First-principles data

- CaBiO3 (1 1 -2) in P21/c, monoclinic: r2SCAN+rVV10 surface energy σ 1.0 J/m²
- ordered Hf3Sn0.125Si1.875 (0 1 1) in Imm2, orthorhombic: r²SCAN surface energy σ 2.1 J/m²
- Ti2GaSb3 (1 1 0) in P-4m2, tetragonal: r²SCAN surface energy σ 0.9 J/m²
- Y17Bi6GaO36 (1 1 -1) in P1, triclinic: r²SCAN surface energy σ 1.0 J/m²
- Al2GeS (2 1 1) in I-42d, tetragonal: r2SCAN+rVV10 surface energy σ 1.0 J/m²
- RuIr7 (1 1 1) in Fm-3m, cubic: r²SCAN surface energy σ 2.6 J/m²
- perovskite YRuO3 (1 2 1): r²SCAN surface energy σ 1.6 J/m²
- Zr6N (20-21) in P-31m, trigonal: r2SCAN+rVV10 surface energy σ 2.1 J/m²
- Rb2In4O7 (20-21) in P-31m, trigonal: r²SCAN surface energy σ 0.9 J/m²
- Zr3CBi in Cmcm, (150) surface: r²SCAN surface energy σ 1.4 J/m²
- PbInO2 (01-18) in R-3m, rhombohedral: LDA surface energy σ 0.7 J/m²
- TaNiP2 in Pnma, (210) surface, no spin: r²SCAN surface energy σ 1.6 J/m²